Computed values

Titanium-site vanadium (site 1 of 2) in Ti₂AlC (titanium aluminum carbide) (space group R3m, #160) (substitution level 1/14) was studied in r2SCAN+D3(BJ)-ATM, where its mean density of states in a window of roughly ±0.4 eV centred on E_F equals 0.407 states/eV per atom. Silicon-site tin (Sn_{Si}) in monoclinic Pt₃Si (substitution level 1/8) was studied in r2SCAN+SOC (remark: doubtful: it includes the strain energy of another functional's geometry), where its substitutional energy equals 1.26 eV. the Co-Al compound CoAl₅ (space group I4/mcm, #140) was studied in r2SCAN+rVV10, where its mean density of states in a window of roughly ±0.4 eV centred on E_F equals 0.286 states/eV per atom. BiIn₂SbTe₆ (space group Cm, #8) was studied in r2SCANh, where its computed maximum bandgap in the neighbourhood of the Fermi energy equals 0.448 eV and its computed ε(lowest unoccupied) − ε(highest occupied) equals 0.448 eV. Within r2SCAN+rVV10, tantalum-site zinc (Zn_{Ta}) in M-type LuTaO₄ (substitution level 1/4) is found to have a substitutional energy of 11.43 eV. A neutral germanium antisite on the nickel site (Ge_{Ni}) (4-fold site) in Y₂Ni₃IrGe₄ (yttrium nickel iridium germanide) (space group P4̄m2, #115) (30-atom cell, μ_i = μ_i(pure element)) was studied in PBEsol, where its formation energy E_f equals 1.18 eV. Within r2SCAN+rVV10, Sc12FeRu17Sn6 (space group P-31m) is found to have a mean density of states in a window of roughly ±0.4 eV centred on E_F of 0.637 states/eV per atom, a near-E_F spin polarization of -2.46 % and a maximum local spin moment of 2.840 μB. Within r2SCAN, the Ba-Ga-Al compound BaGaAl (space group P6̄m2, #187) is found to have a mean density of states in a window of roughly ±0.2 eV centred on E_F of 0.572 states/eV per atom and a mean Fermi speed of 3.419 10⁵ m/s. Within PBEsol, Mg₂Hg₄S₂TeSe₃ (space group Cm, #8) is found to have an energy of mixing ΔE_mix (reference states: MgHg₂STe₂ and MgHg₂SSe₂, both in space group P3m1) of -3.895 meV atom⁻¹. Within PBEsol, TaNbW4Mo10 (space group P4/mmm) is found to have a formation energy of -0.07 eV/atom. A (0 1 0) slab of Ga₂AlP₃ (gallium aluminum phosphide) (space group Cc, #9) (5.8 Å thick) was studied in LDA, where its ionization potential equals 5.62 eV. A neutral phosphorus antisite on the arsenic site (P_{As}) (next to 4 In) in In₇AlP₄As₄ (space group Cmm2, #35) (32-site supercell) was studied in PBEsol, where its computed maximum bandgap in the neighbourhood of the Fermi energy equals 0.353 eV and its computed ε(lowest unoccupied) − ε(highest occupied) equals 0.353 eV. Within PBEsol, Pt₃PdCoNiSi₆ (space group Pm, #6) (remark: doubtful) is found to have an energy of mixing ΔE_mix (reference states: Pt₃PdNi₂Si₆ and Pt₃PdCo₂Si₆, both in space group Pmm2) of -17.82 meV atom⁻¹. MoVS3Te (space group P3m1) was studied in rVV10, where its mean density of states in a window of roughly ±0.4 eV centred on E_F equals 0.343 states/eV per atom, its near-E_F spin polarization equals -32.39 % and its maximum local spin moment equals 0.801 μB. The (11-20) surface of LuCuSi (space group P63/mmc) (6.1 Å film) was studied in r2SCAN+SOC, where its workfunction equals 4.40 eV. Within TM, a (0 0 1) slab of Rh-Pt-Al compound RhPt₈Al₂ (space group C2/m, #12) (11.8 Å thick) (remark: doubtful: it includes the strain energy of another functional's geometry) is found to have a γ_surf of 2.31 J/m^2. Within HSE06, LaTi₂AlO₆ (lanthanum titanium aluminum oxide) (space group Pmc2₁, #26) is found to have a mean density of states in a window of roughly ±0.4 eV centred on E_F of 0.265 states/eV per atom. A (1 1 0) slab of HgZn₂S₃ (mercury zinc sulfide) (space group P2₁, #4) (3.8 Å thick) was studied in r2SCAN+D3(BJ), where its ionization potential equals 6.17 eV. Within PBEsol, a (112̄0) slab of CsCdTlCl₆ (cesium cadmium thallium chloride) (space group P312, #149) (10.2 Å thick) is found to have a computed band gap of 2.04 eV. Within r2SCAN, the Ca-La-Ru compound CaLa₂Ru (space group C2/m, #12) is found to have a min. internuclear distance of 2.669 angstrom. The (100) surface of ScGe2 (space group Cmcm) (5.8 Å film) was studied in PBEsol, where its mean density of states in a window of roughly ±0.2 eV centred on E_F equals 0.770 states/eV per atom. The (100) surface of Ag4Al5 (space group I4/mmm) (12.8 Å film) was studied in r2SCAN, where its γ_surf equals 0.84 J/m^2. A neutral titanium antisite on the gallium site (Ti_{Ga}) in Hf-Ti-Zn-Ga compound HfTiZnGa (space group I4̄m2, #119) (32-atom cell, μ_i = μ_i(pure element)) was studied in AM05 (remark: doubtful: it includes the strain energy of another functional's geometry), where its formation energy E_f equals 1.43 eV. Cobalt-site iron (Fe_{Co}) in Nb-Co-Ni compound Nb₂CoNi₃ (space group P6₃/mmc, #194) (substitution level 1/6) was studied in r2SCAN+rVV10, where its mean density of states in a window of roughly ±0.4 eV centred on E_F equals 1.131 states/eV per atom, its near-E_F spin polarization equals -5.53 % and its maximum local spin moment equals 2.926 μB.